First-principles data

According to r2SCAN, V3Cr5 (P4/mmm) has a volume magnetization μ_0M of 0.076 T and a P(E_F) of -22 %.

At the r2SCAN level, FeCoP (Pnma) shows a volume magnetization μ_0M of 0.78 T and a P(E_F) of -42 %.

According to r2SCAN+U, Cs2KNpCl6 (R-3m) has a volume magnetization μ_0M of 0.13 T.

According to r2SCAN, RhPtCu3 (C2/m) has a volume magnetization μ_0M of 0.044 T and a P(E_F) of -12 %.